Calculated properties

## ScZrRuCo (space group F-43m, cubic)
DFT-HSE06 results
remark: doubtful: it includes the strain energy of another functional's geometry
E_form: -0.5 eV/atom